Computed values

Q: What does r²SCAN+rVV10 give for a freestanding (100)-oriented antipolar Pbca ZrO2 thin film with a thickness of 6 cation layers (Miller indices referred to a 10.1 × 5.3 × 5.1 Å cell, under +1.5% biaxial strain, clean surfaces) (remark: not checked against measurements; it may have no barrier to the lower form; only metastable)?
A: The diagonal component of the surface stress tensor along the 5.16 Å cell edge (tension positive) is -2.77 N/m, the surface stress perpendicular to the 5.16 Å cell edge (tensile positive) is 0.00 N/m and the unsigned shear surface stress along the cell's 5.16 Å side is 0.00 N/m.